B bound to the Os vacancy in cubic OsAl (space group No. 221) was studied in PBEsol on rescaled r2SCAN geometries (remark: not checked against measurements), where its common logarithm of the vacancy content per matrix atom that puts half of the B in B–vacancy complexes at 100 °C equals -13.2, its common logarithm of the vacancy content per matrix atom that puts half of the B in B–vacancy complexes at 400 °C equals -8.1 and its common logarithm of the vacancy content per matrix atom that puts half of the B in B–vacancy complexes at 800 °C equals -5.8.